Cs5HBrF3 (space group Cm) by HSE06 hybrid DFT (remark: doubtful: it includes the strain energy of another functional's geometry) -> energy of mixing from Cs5HF4 and Cs5HBr4 in the C2/m structure 31.79 meV/atom